With MVS, we obtain for Ba3Pd2Zn4 (C2/m) a N(E) within ~0.2 eV of E_F of 0.636 states/eV per atom.
With HSE06, we obtain for Au4Zn(0001) surface (R-3m) (t_film = 11.4 Å) (remark: doubtful: it includes the strain energy of another functional's geometry) a γ_surf of 0.8 J m-2.
Calculations on Co2MoSi3 (R3m) with GGA-PBEsol (remark: doubtful: the gap is so narrow that the bands may be inverted) yield a direction-averaged hole mass m_h (harmonic mean) of 0.930 mₑ.
Calculations on ordered Cd0.8Zn0.2S0.8Te0.2(11-20) surface (R3m) (t_film = 6.2 Å) with HSE06 yield an ionization potential of 6.2 eV.